Computed values

DFT-r2SCAN gives orthorhombic W2NaO6F in Imma, no. 74 a formation enthalpy of -2.29 eV per atom.
DFT-r2SCAN gives monoclinic SnTiO4 in P2/c, no. 13 a formation enthalpy of -2.58 eV per atom.
optB86b-vdW predicts that Ba4Bi4I3 in I4/mmm has a formation enthalpy of -1.19 eV per atom.
r²SCAN+U gives orthorhombic RhCoLi2O4 in Pmc21, no. 26 a formation enthalpy of -1.55 eV per atom.
DFT-PBEsol predicts that rhombohedral Mo4Zn3Li2N8 in R-3m, no. 166 has a formation enthalpy of -0.52 eV per atom.
r²SCAN+rVV10 predicts that orthorhombic BiSrLiSe3 in Imm2, no. 44 has a formation enthalpy of -1.30 eV per atom.
r²SCAN+rVV10 gives LiBr3·H2O in Cm a formation enthalpy of -0.91 eV per atom.
DFT-r2SCAN predicts that triclinic CsBrCl4 in P-1, no. 2 has a formation enthalpy of -0.88 eV per atom.
r²SCAN+rVV10 gives cubic Na3RbHF3 in Pm-3m, no. 221 a formation enthalpy of -2.15 eV per atom.
r²SCAN+D4 predicts that tetragonal vanadium diantimonide in I4/mcm, no. 140 has a formation enthalpy of -0.11 eV per atom.
As measured, WO3 (P21/c) has a formation enthalpy of -841 kJ/mol, or -2.179 eV/atom (298 K). DFT-HSE06 predicts that monoclinic tungsten trioxide in Cc, no. 9 has a formation enthalpy of -2.10 eV per atom.
DFT-r2SCAN gives tetragonal TlAu3Si in P4/nmm, no. 129 a formation enthalpy of -0.04 eV per atom.